Q: What does r²SCAN+U+rVV10 give for tavorite-type FeSO5H (C2/c)?
A: The enthalpy of formation is -1.52 eV atom⁻¹.

Q: What does DFT-r2SCAN give for In4Ni2Ba13 (Immm)?
A: The enthalpy of formation is -0.17 eV atom⁻¹.

Q: What does DFT-r2SCAN give for Tc2KCsN4 (I-4)?
A: The enthalpy of formation is -0.30 eV atom⁻¹.

Task: estimate the r²SCAN+rVV10 result for BiLiTe2 (R-3m).
Answer: enthalpy of formation -0.60 eV atom⁻¹